According to r²SCAN, DyNbO6Pb2 in R3, rhombohedral (remark: 4f moments left out) has a total magnetic moment per atom of 0.00 Bohr magnetons per atom.
At the r²SCAN level, ClCsO3U in P2_1/m, monoclinic shows a total magnetic moment per atom of 0.00 Bohr magnetons per atom.
According to GGA-PBEsol, Se2V in P-3m1, trigonal (remark: the magnetic order is undecided) has a total magnetic moment per atom of 0.00 Bohr magnetons per atom.
According to r²SCAN, LuO6PaRa2 in Fm-3m, cubic has a total magnetic moment per atom of 0.00 Bohr magnetons per atom.
According to r²SCAN, Li2O4SiSr in P3_121, trigonal has a total magnetic moment per atom of 0.00 Bohr magnetons per atom.
According to r2SCAN+rVV10, CsTaCl6 in R-3 has a total magnetic moment per atom of 0.00 Bohr magnetons per atom.
At the r²SCAN level, CaMg4Pd in Pmma, orthorhombic shows a total magnetic moment per atom of 0.00 Bohr magnetons per atom.
According to optB86b-vdW, CdI in P-3m1 has a total magnetic moment per atom of 0.00 Bohr magnetons per atom.
According to r²SCAN, Sc2Se4Zn in Pnma, orthorhombic has a total magnetic moment per atom of 0.00 Bohr magnetons per atom.
At the r²SCAN level, Hf2S3 in R3m (remark: the magnetic order is undecided) shows a total magnetic moment per atom of 0.31 Bohr magnetons per atom.
According to HSE, GaInS4Zn in I-4, tetragonal has a total magnetic moment per atom of 0.00 Bohr magnetons per atom.
At the r²SCAN level, LiPSe2 in Cc, monoclinic shows a total magnetic moment per atom of 0.00 Bohr magnetons per atom.
At the GGA-PBEsol level, Mo2PdAl2B2 in Cmmm shows a total magnetic moment per atom of 0.00 Bohr magnetons per atom.
At the r2SCAN+rVV10 level, CaGeTe2 in Fd-3m, cubic shows a total magnetic moment per atom of 0.00 Bohr magnetons per atom.
At the r2SCAN+rVV10 level, BaLaNO in Cc, monoclinic shows a total magnetic moment per atom of 0.00 Bohr magnetons per atom.
According to r2SCAN+D4, Cd2Cl2Se in P-3m1, trigonal has a total magnetic moment per atom of 0.00 Bohr magnetons per atom.
At the r2SCAN+rVV10 level, Fe3Rh2Ge in P-3m1 shows a total magnetic moment per atom of 1.67 Bohr magnetons per atom.
At the r²SCAN level, AlSc2Tc in P4/mmm, tetragonal shows a total magnetic moment per atom of 0.00 Bohr magnetons per atom.
At the r²SCAN level, Hg3Ge3Si5O17 in P1 shows a total magnetic moment per atom of 0.00 Bohr magnetons per atom.
At the HSE level, Ba3SiO in R-3 shows a total magnetic moment per atom of 0.00 Bohr magnetons per atom.
At the r²SCAN level, CGe2 in I4_1/amd, tetragonal shows a total magnetic moment per atom of 0.00 Bohr magnetons per atom.
According to r2SCAN+rVV10, BaNa2O2 in P-3m1, trigonal has a total magnetic moment per atom of 0.00 Bohr magnetons per atom.
According to GGA-PBEsol, Li2PtSn in F-43m, cubic has a total magnetic moment per atom of 0.00 Bohr magnetons per atom.
According to r2SCAN+rVV10, K2AgBi in P63/mmc has a total magnetic moment per atom of 0.00 Bohr magnetons per atom.
According to r²SCAN, CaGePtZn2 in I4mm, tetragonal has a total magnetic moment per atom of 0.00 Bohr magnetons per atom.
At the r²SCAN level, Mg3AuGa5 in P-62m shows a total magnetic moment per atom of 0.00 Bohr magnetons per atom.
According to r2SCAN+rVV10, Na2PdCl4 in C2/m has a total magnetic moment per atom of 0.00 Bohr magnetons per atom.
At the r2SCAN+rVV10 level, Cl6GePb2 in P2_1/c, monoclinic shows a total magnetic moment per atom of 0.00 Bohr magnetons per atom.
At the r2SCAN+rVV10 level, Ba2Ge2Se5 in Pnma shows a total magnetic moment per atom of 0.00 Bohr magnetons per atom.
According to GGA-PBEsol, Hg3Th in P6_3/mmc, hexagonal has a total magnetic moment per atom of 0.00 Bohr magnetons per atom.
At the r²SCAN level, CaLi2N4Ti2 in I4_1/acd, tetragonal shows a total magnetic moment per atom of 0.00 Bohr magnetons per atom.
According to r²SCAN, AuCaH in P6_3/mmc, hexagonal has a total magnetic moment per atom of 0.00 Bohr magnetons per atom.